[DFT-r2SCAN] MgIn5 (space group Cmmm): ε1 at 633 nm = -43, imaginary part of the relative permittivity at 633 nm = 15
[DFT-r2SCAN] Ba3Rh7B2 (space group R-3m): mean Bader atomic volume of barium = 21.7 Å³, mean Bader atomic volume of rhodium = 18.5 Å³, mean Bader atomic volume of boron = 7.3 Å³
[DFT-r2SCAN] Ba4Ga(CN2)N3 (space group P21/c): electron effective mass m* = 1.70 m_e
[r²SCAN shifted to the HSE06 gap] AgScF4 (space group Cmmm): index of refraction along a at a wavelength of 589 nm = 1.60, refractive index at 589 nm for light polarized along b = 1.51, n (E ∥ c, λ = 589 nm) = 1.56